[WC] silver plumbite (space group C2/c), -3% [100] uniaxial strain, lateral dimensions fixed: computed Eg (direct) = 1.183 eV